formula	symmetry	functional	frequency of the lowest Γ-point optical mode (negative values denote imaginary frequencies) [1/cm]
Sc2S2Se	I-4m2	DFT-LDA	31.55